Computed values

Q: What does PBEsol give for In$_{2}$GaAlP$_{4}$ (space group I-4, No. 82)?
A: The mean electronic relative permittivity is 10.24 and the long-wavelength refractive index (mean over directions) is 3.200.

Q: What does HSE06 give for GaAl<sub>4</sub>P<sub>3</sub>Se<sub>3</sub> (space group Pmm2, No. 25)?
A: The theoretical band gap is 1.82 eV.

Q: What does r²SCAN+D3(BJ) give for In2GaAlSbAs2P (space group Cm)?
A: The formation energy is -0.35 eV/atom.

Q: What does PBEsol give for wurtzite-stannite CdCu<sub>2</sub>SiSe<sub>4</sub> (+1% uniaxial strain along [010])?
A: The theoretical band gap is 0.37 eV.

Task: estimate the evGW0@r²SCAN result for AlIn<sub>3</sub>O<sub>6</sub> (space group P-6m2, No. 187) (-0.8% uniaxial strain along [11-20]).
Answer: theoretical smallest direct gap 3.340 eV

Task: estimate the vdW-DF2 result for CdHfSc<sub>4</sub> (space group P4/mmm, No. 123).
Answer: density of states within about 0.2 eV of the Fermi level 1.637 states/eV per atom

Q: What does r²SCAN+SOC give for Hg<sub>4</sub>S<sub>2</sub>SeTe (space group C2/m, No. 12)?
A: The theoretical band gap is 0.00 eV.

Q: What does SCAN give for GeHf<sub>3</sub>C<sub>3</sub>Sn (space group Amm2, No. 38)?
A: The theoretical band gap is 0.00 eV.

Q: What does SOGGA give for SnGe<sub>4</sub>C (space group I-4m2, No. 119)?
A: The theoretical band gap is 0.00 eV.

Task: estimate the rSCAN result for MgLuNO (space group P4/mmm, No. 123).
Answer: theoretical band gap 1.33 eV

Task: estimate the HSE06 result for GaRuZr (space group P-62m, No. 189).
Answer: density of states within about 0.2 eV of the Fermi level 0.230 states/eV per atom

Task: estimate the HSE06 result for PdBa<sub>2</sub>H<sub>4</sub> (space group I4/mmm, No. 139).
Answer: volume 18.0 Å³/atom